Simulation summary

Ag4 Ca1 P2 (001) [P42/mnm], 4.1 Å film by DFT-HSE06 => electron affinity (EA) 3.65 eV